formula & space group & theory & remark & result \\
\hline
Cu3CrS4 & P-43m & r²SCAN & - & magnetization 0.075 T; P(EF) 100 % \\
Cu5ZnSi & Cmcm & r²SCAN & - & average Bader volume of Cu 12.2 Å^3; average Bader volume of Zn 12.3 Å^3; average Bader volume of Si 13.3 Å^3 \\
K2UCl6 & P-1 & r²SCAN+U & - & minimum uranium–chlorine bond distance d_min 2.63 Å; minimum potassium–chlorine bond distance d_min 3.10 Å \\
Gd4Mo4O11 & Pbam & HSE & - & calculated electronic band gap 1.16 eV \\
Tl2CdNpS4 & P2/m & r²SCAN+rVV10 & - & mh at 7° to the (001) plane normal 0.50 m_e; hole mass along the b-axis 1.1 m_e; hole effective mass at 7° from the a axis 1.3 m_e \\
KMg4Mn6O15 & Im-3m & r²SCAN+U & - & interband contribution to ε2 at 0.5 eV 16; interband contribution to ε2 at 0.75 eV 4.0; interband contribution to ε2 at 1 eV 2.1; interband contribution to ε2 at 1.25 eV 1.4; interband contribution to ε2 at 1.5 eV 1.1; interband contribution to ε2 at 2 eV 0.68 \\
K2PmHoTe4 & P2/m & r²SCAN+rVV10 shifted to the HSE06 gap & 4f levels left out & calculated absorption onset energy minus bandgap 0.85 eV; photon energy hν at the 10 per micron onset of direct absorption 2.84 eV; α_direct at λ = 589 nm 0.094 per μm; theoretical maximum power conversion efficiency of a 0.5 μm thick solar cell from direct absorption 8.5 % \\
BaIn2Se4 & I422 & r²SCAN+rVV10 & - & occupied Se 4p band centre relative to the VBM -1.50 eV \\
RbScGeCl6 & P312 & r²SCAN+rVV10 & - & Vzz(Rb) -1.91 ×10²¹ V/m²; Rb quadrupolar asymmetry parameter ηQ 0.00; magnitude of CQ(Rb) 6.16 MHz; max. NQR freq. (Rb) 3.08 MHz; Vzz(Sc) -0.16 ×10²¹ V/m²; Sc quadrupolar asymmetry parameter ηQ 0.00 \\
ScNi2Pd & P4/mmm & r²SCAN & - & interband contribution to ε2 at 3 eV 18; interband contribution to ε2 at 5 eV 6.3 \\
Sr2MnAsO6 & I4/m & r²SCAN+U & - & basal-plane hole effective mass 1.6 m_e; m*h,∥c 0.51 m_e \\
C11H16N2O2SiW & P-1 & r²SCAN+rVV10 & - & mean Bader charge on nitrogen atoms -0.46 e; mean Bader charge on hydrogen atoms 0.06 e; mean Bader charge on tungsten atoms 1.70 e; mean Bader charge on silicon atoms 2.92 e; mean Bader charge on carbon atoms -0.20 e; mean Bader charge on oxygen atoms -1.22 e \\